[DFT (r2SCAN)] Cs6CdTl6Pb6 (R-3, #148): mass per unit volume = 6.92 g cm⁻³, formation energy with respect to competing phases = 21 meV per atom, E_coh = 2.06 eV/atom
[DFT (r2SCAN)] V3C2P (P63/mmc): ΔE_f = -0.66 eV/atom
[r2SCAN+rVV10] (NOF2)(BF4) (P1, #1): rigidity modulus = 12 GPa, E = 31 GPa
[DFT (r2SCAN)] Ni2Ir (Cmcm, #63): ⟨ε_2^inter⟩ (λ = 800–2500 nm) = 78.1, average 700–1350 nm optical absorption per particle volume for a small spherical nanoparticle in water = 2.6 μm² per μm³, average 400–700 nm optical absorption per particle volume for a small spherical nanoparticle in water = 9.3 μm² per μm³
[HISS] BC2As (I-42d, #122): calculated E_g (HISS) = 2.56 eV, calculated E_g^dir − E_g (HISS) = 0.00 eV
[r2SCAN+U] Cu4Co3RhO8 (R-3m, #166): mass per unit volume = 6.66 g cm⁻³, formation energy with respect to competing phases = 12 meV per atom
[DFT (r2SCAN)] Sc4HfTiN6 (C2/m): ΔE_f = -2.13 eV/atom
[r2SCANh] 6H-GaP (P63mc): total magnetic moment per atom = 0.00 μ_B/atom
[DFT (r2SCAN)] BaLa2ZnTeS4 (I4/mcm, #140): mass per unit volume = 5.15 g cm⁻³, E_coh = 4.81 eV/atom
[DFT (r2SCAN)] Sc2TiB4S (P-6m2, #187): rigidity modulus = 175 GPa, E = 399 GPa
[r2SCAN+rVV10] HgPtO2 (C2/m): rigidity modulus = 24 GPa, E = 66 GPa
[r2SCAN+rVV10] Na2AuBi (Cmcm): mass per unit volume = 7.21 g cm⁻³, formation energy with respect to competing phases = -20 meV per atom, E_coh = 2.57 eV/atom
[DFT (r2SCAN)] BePo (P63mc), (11-20) surface: surface formation energy = 0.30 J/m^2
[DFT (r2SCAN)] hafnium indium carbide (R-3m, #166): compression modulus = 137 GPa
[DFT (PBEsol)] LiMg6Ga3 (P6_3mc, #186), wavelength: 300, thickness: 10: CIE 1976 colour parameter b* = 0.0, C* = 0.0, solar absorption efficiency of a flat surface = 22 %, daylight transmittance at a film thickness of 10 nm = 16 %, hyperbolic bandwidth = 0.00 eV, polarised reflectance contrast ΔR at 300 nm = 8 points
[DFT (r2SCAN)] lanthanum diselenide (P4/nmm, #129): minimum plasma energy over polarizations = 0.17 eV, ratio of the two largest principal plasma energies (smaller/larger) = 1, solar absorption efficiency of a flat surface = 50 %, localised surface plasmon Q factor (−ε_1/ε_2) for 1064 nm light = 4.99, power reflection coefficient at 1064 nm = 71 %, polarised reflectance contrast ΔR at 1064 nm = 69 points
[r2SCAN+rVV10] LaBiO2Te (Cmcm, #63): V/N = 21.0 Å³ per atom
[r2SCAN with independent particles and HSE06's gap] LiTiOF3 (Pc, #7), gap: HSE06, wavelength: 546, thickness: 500: polarization-dependent absorption edge shift = 0.80 eV, α(546 nm) = 0.00 per μm, theoretical maximum solar cell efficiency for a film 500 nm thick = 0.0 %, high-frequency dielectric constant ε_∞ in the independent-particle approximation = 3.12, Abbe number = 27.8
[r2SCAN+rVV10] tin telluride (P6_3mc, #186): rigidity modulus = 18 GPa, E = 45 GPa; vs experiment: SnTe (Fm-3m): shear modulus = 19.7 GPa (ultrasonic pulse echo), Young's modulus = 51.2 GPa (ultrasonic pulse echo)
[DFT (r2SCAN)] Cu4CdSn (F-43m, #216): ΔE_f = 0.02 eV/atom
[r2SCAN+rVV10] TlCuHfTe3 (Pnma, #62): κ_ph,a (300 K, r2SCAN BTE) = 0.21 W m-1 K-1, lattice thermal conductivity along the b axis at 300 K (BTE, r2SCAN) = 0.81 W m-1 K-1, lattice thermal conductivity along [001] at 300 K obtained by solving the BTE with r2SCAN force constants = 0.37 W m-1 K-1, κ-weighted median phonon MFP (r2SCAN, BTE, 300 K) = 4.7 nm, isotropic average of the lattice thermal conductivity tensor at 300 K without isotopic disorder (phonon Boltzmann equation, r2SCAN meta-GGA) = 0.46 W m-1 K-1, Γ_4ph/Γ_total of heat-carrying phonons at 300 K (r2SCAN, BTE) = 29.2 %
[DFT (r2SCAN)] (10-11)-oriented AlB2-type zirconium diboride surface: work function φ = 4.09 eV; vs experiment: ZrB2 (P6/mmm): work function = 3.7 eV (probably effective work function, type uncertain, thermionic emission)
[r2SCAN+rVV10] CsPdH3 (Immm, #71): ΔE_f = -0.21 eV/atom
[Boltzmann equation in r2SCAN] LiZnGaGeP2S2 (P-421m): off-diagonal fraction κ_OD/κ_L at 300 K (BTE, r2SCAN) = 0.72 %, maximum-to-minimum directional phonon thermal conductivity ratio at 300 K from the r²SCAN functional = 1.1, lowest directional κ_L at 300 K (r2SCAN) = 16.59 W m-1 K-1, mean fractional phonon linewidth ⟨Γ/ω⟩ at T = 300 K from r²SCAN = 0.9 %, Tr(κ_L)/3 at 300 K from DFT (r2SCAN) and the Boltzmann transport equation = 17.68 W m-1 K-1
[optB86b-vdW] zinc perrhenate (P-3m1, #164): V/N = 16.0 Å³ per atom
[DFT (r2SCAN)] NaSnCl3 (R3c): algebraically smallest principal piezoelectric strain constant under a polar-axis field = 14.0 pC/N, maximum thickness-shear mode (TSM) coupling k² = 28.8 %, max. clamped-film piezoelectric constant e31,f = 0.32 C/m2, max. harvester FoM e31,f²/ε = 1.3 GPa
[hybrid DFT (HSE06)] Ca6HfO8 (Fm-3m, #225): calculated band gap = 5.85 eV
[r2SCAN+rVV10] LiZr3Co3SnBi2 (P3m1), (10-11) surface, no spin (remark: may be polar): surface formation energy = 1.87 J/m^2
[DFT (r2SCAN)] LaGaGeO5 (C2/c, #15): total magnetic moment per atom = 0.00 μ_B/atom
[DFT (r2SCAN)] Mo3O7F2 (Cmcm, #63): rigidity modulus = 92 GPa, E = 237 GPa
[r2SCAN+rVV10] K3NaMg2Si2O8 (Pca2_1, #29), temperature: 300: Γ_4ph/Γ_total of heat-carrying phonons at 300 K (r2SCAN, BTE) = 32.0 %, κ-weighted median phonon MFP (r2SCAN, BTE, 300 K) = 0.8 nm
[DFT (r2SCAN)] tungsten dioxide (P2_1/m, #11): ΔE_f = -1.86 eV/atom; vs experiment: WO2 (P21/c): formation enthalpy = -570 kJ/mol (298 K)